Simulation summary

formula & symmetry & case & functional & remark & result \\
\hline
gas-phase reaction Al(CH3CH(CH2)CH3)2I → AlH(CH3CH(CH2)CH3)I + CH3C(CH2)CH3 & - & - & r²SCAN-D4//PBE0-D3(BJ) & the same calculation in ωB97M-V missed its lab check & reaction enthalpy ΔrH at T = 298 K 112.0 kJ mol⁻¹ \\
Re_Mo+V_Te defect complex in free-standing 2H-MoTe2 single layer & - & - & r²SCAN+rVV10 & such values missed their lab check & (0/+) defect level above the top of the valence band 0.20 eV; (0/+) defect level below the bottom of the conduction band 0.97 eV; charge-state transition energy E(+1/0) on the absolute vacuum scale -4.87 eV; (-/0) defect level above the top of the valence band 1.00 eV; (-/0) defect level below the bottom of the conduction band 0.18 eV; charge-state transition energy E(0/-1) on the absolute vacuum scale -4.08 eV \\
zinc-blende GaAs & F-43m & Ta on Ga's site, neutral, 2 unpaired electrons, 1e20 defects/cm³ & PBEsol (partly with r²SCAN force constants) + T-matrix and Boltzmann transport & the same calculation in r2SCAN missed its lab check; leaves out scattering by the defect's spin or reorientation; from a small supercell, whose images affect the defect strongly & lattice thermal conductivity at 300 K with defect scattering from the mass difference only 23.2 W m-1 K-1; lattice thermal conductivity at 300 K with defect scattering from force-constant changes only 26.2 W m-1 K-1 \\
a-InGaZnO4 (cooling rate 3 K/ps) & - & O atom (neighbours Zn at 1.96 Å (which has 4 O), In at 2.04 Å (4 O), In at 2.13 Å (6 O), Zn at 2.15 Å (3 O); 2.62 Å from the defect) at an O vacancy (charge 0; the missing O was bonded to 1 In, 1 Ga and 2 Zn; nearest metals Zn at 1.7 Å, Ga at 1.8 Å, Zn at 2.3 Å, In at 2.4 Å and Zn at 2.9 Å) & LAK on r²SCAN geometries & such values missed their lab check; a learned potential made the glass & ¹⁷O QCC (C_Q) -3.20 MHz; asymmetry ηQ of the quadrupole coupling tensor 0.79 \\
polar orthorhombic (Pca21) ZrO2 with Ba on 6.25% of the cation sites and compensating vacancies on 3.12% of the O sites & - & (111) film at 0% biaxial strain, one quasi-random Zr30Ba2O62 cell, single domain, axis 1 the long one and 3 along the polarization as counted from fluorite & DFT-r2SCAN & not checked against measurements & piezoelectric modulus d33,f of a laterally clamped film along the surface normal -6.15 pm/V \\
isolated neutral Li–Sb atom pair & - & lowest electronic state found, the interaction energy over the bare nuclei's repulsion & scalar-relativistic r²SCAN & not checked against measurements & screening function at an interatomic distance of 0.35 Å 0.142; screening function at an interatomic distance of 0.4 Å 0.116; screening function at an interatomic distance of 0.45 Å 0.0962; screening function at an interatomic distance of 0.5 Å 0.0812; screening function at an interatomic distance of 0.6 Å 0.0592; screening function at an interatomic distance of 0.7 Å 0.0426 \\
Ag & Fm-3m & in tension along [110], other stresses relaxed & DFT-r2SCAN & - & lateral strain ε_lat parallel to [001] at 8.8% axial extension -7.7 %; lateral strain ε_lat parallel to [001] at 10% axial extension -9.0 % \\
free-standing (110) slab of tetragonal (P42/nmc) Hf0.5Zr0.5O2 with 6 cation layers & - & indexed on a 3.6 × 3.6 × 5.2 Å cell, Hf and Zr in alternate planes, with 1 × (O replaced by NH) on each face per 26 Å² cell & r²SCAN on r²SCAN+rVV10 geometries & not checked against measurements; it may have no barrier to the lower form; only metastable & surface energy γ (mean of both faces, relative to the crystal and free NH3 and H2O at 0 K) 2.48 J m⁻²; E_rel w.r.t. bulk monoclinic P21/c, NH3(g) and H2O(g) at 0 K 789.9 meV per cation; surface functionalization energy per O replaced by NH (from the bare film, reactant NH3, byproduct H2O, negative if downhill) 0.912 eV \\
isolated neutral Li–Nb atom pair & - & lowest electronic state found, spin-unrestricted & scalar-relativistic LDA & unlike r2SCAN's & net number of unpaired spins at a separation of 0.125 Å 2; net number of unpaired spins at a separation of 0.15 Å 2; net number of unpaired spins at a separation of 0.2 Å 2; net number of unpaired spins at a separation of 0.25 Å 2; net number of unpaired spins at a separation of 0.45 Å 0.00; net number of unpaired spins at a separation of 0.5 Å 0.00 \\
isolated neutral Be–Ga atom pair & - & lowest electronic state found, spin-unrestricted & scalar-relativistic r²SCAN & - & net number of unpaired spins at a separation of 0.1 Å 1; net number of unpaired spins at a separation of 0.125 Å 1; net number of unpaired spins at a separation of 0.15 Å 1; net number of unpaired spins at a separation of 0.2 Å 1; net number of unpaired spins at a separation of 0.25 Å 1; net number of unpaired spins at a separation of 0.3 Å 1 \\
gaseous TaF2(NH2) & - & name: amidodifluorotantalum & ωB97M-V//ωB97X-D3(BJ) & - & Ta 5d contribution to the hole orbital after ionisation without geometry relaxation 58 %; Ta 6s contribution to the hole orbital after ionisation without geometry relaxation 40 %; root-mean-square orbital radius r_rms of the electron removed by vertical ionization 1.6 Å \\
As substituting for one Pt atom at a depth of 1.0 Å in Si-terminated PtSi(011) & - & axes b < a < c, As relaxes off the site & rev-vdW-DF2 & - & z(As) − z(top atoms of clean surface) 0.75 Å; As off-centering distance 2.00 Å; d_min(As–Si) 2.42 Å; d_min(As–Pt) 2.63 Å; Bader charge on As -0.26 e; maximum host-atom displacement Δr_max 1.14 Å \\
α-cristobalite SiO2(101) surface with 4.9 single silanols/nm² & - & etch step (*O)2SiF2 + H2O(g) + H2O(g) → (*O)SiF2(OH) + *OH + H2O(g) (H2O breaking the Si-O back bond, with a second H2O as the proton's relay; once the site has reacted with 1 HF), 1.63 nm² cell & RPBE//r²SCAN+rVV10 & not checked against measurements & total binding energy of the two coadsorbed reactants relative to the free molecules and surface (negative if bound) -0.59 eV; ΔE (separated reactants → separated products) 0.27 eV; energy of reaction for the most favourable site examined, with reactants and products at infinite separation -0.04 eV; adsorbed product complex energy with respect to the isolated reactants 0.01 eV; desorption energy of the gas-phase product 0.26 eV \\
Pb substituting for Cu at the Σ5 (210)[001] symmetric tilt grain boundary in fcc Cu & - & one Pb atom per 0.14 nm² of boundary, pulled along its normal at 0 K with the lateral lattice held, 30-site bicrystal 3.6 Å across at its narrowest with boundaries 12 Å apart & DFT-r2SCAN & not checked against measurements; usually a few % past an instability & ideal tensile strength (ITS, max. normal stress) 9.1 GPa \\
hydroxylated (-111) surface of monoclinic HfO2 with 2.3 terminal and 2.3 bridging OH groups per nm² & - & surface Hf atom (bonded to 6 O, and to F of the adsorbate; 1.6 Å below the adsorbate-free surface's top heavy atom; one of 2 alike) beside intact adsorbed MoF6, coverage 0.76 per nm² & r²SCAN ΔSCF on r²SCAN+rVV10 geometries & its lab check passed, but had no case like this; partly dissociated, with a bond stretched by over 18%; its calibration, in a metal, may not carry over; less sure for a transition metal in a compound & hafnium 4f7/2 ionisation energy referred to the adsorbate-free surface's vacuum level after calibration against a single measured line 21.60 eV \\
wurtzite GaN with 16.7% Y on the cation sublattice & - & (0001) film at -1% biaxial strain, one quasi-random Ga40Y8N48 cell, single domain & DFT-r2SCAN & the same calculation in r2SCAN+rVV10 missed its lab check & piezoelectric modulus d33,f of a laterally clamped film along the surface normal 3.59 pm/V \\